compound, space group, functional, result
Ca2Zn3Al, P63/mmc, DFT-r2SCAN, shortest Zn–Al distance 2.73 angstrom; shortest Ca–Zn distance 3.12 angstrom
NaCaTlSn, "F-43m, #216", DFT-r2SCAN, shortest Ca–Tl distance 3.30 angstrom; shortest Na–Sn distance 3.30 angstrom; shortest Na–Tl distance 3.30 angstrom
Ba2Rh3AgSn4, "P-4m2, #115", DFT-r2SCAN, shortest Rh–Sn distance 2.67 angstrom; shortest Ag–Sn distance 2.74 angstrom; shortest Ba–Rh distance 3.54 angstrom
V3Mn2Co, P4/mmm, DFT-r2SCAN, shortest V–Co distance 2.51 angstrom; shortest V–Mn distance 2.55 angstrom
MgRhSb, "Pnma, #62", DFT-r2SCAN, shortest Rh–Sb distance 2.62 angstrom; shortest Mg–Rh distance 2.75 angstrom
BaPdGa, "Pbcm, #57", DFT-r2SCAN, shortest Pd–Ga distance 2.62 angstrom; shortest Ba–Pd distance 3.12 angstrom
ZnSnP4O12, "C2/c, #15", DFT-r2SCAN, shortest P–O distance 1.47 angstrom; shortest Zn–O distance 2.00 angstrom; shortest Sn–O distance 2.35 angstrom
Sc4IrBi2, "I4/mcm, #140", DFT-r2SCAN, shortest Sc–Ir distance 2.74 angstrom; shortest Sc–Bi distance 3.04 angstrom
Mn4Pd4Pt5, "I4/m, #87", DFT-r2SCAN, shortest Mn–Pt distance 2.70 angstrom; shortest Mn–Pd distance 2.71 angstrom
Na3TeCl7, Cm, r2SCAN+rVV10, shortest Te–Cl distance 2.43 angstrom; shortest Na–Cl distance 2.58 angstrom
Hf3CoRu2, P4/mmm, DFT-r2SCAN, shortest Hf–Co distance 2.76 angstrom; shortest Hf–Ru distance 2.79 angstrom
CrTiN2, "R-3m, #166", DFT-r2SCAN, shortest Cr–N distance 2.08 angstrom; shortest Ti–N distance 2.11 angstrom